Task: estimate the PW91+U result for CoNb2O6 (C2/m).
Answer: largest spin moment on one atom 2.747 μB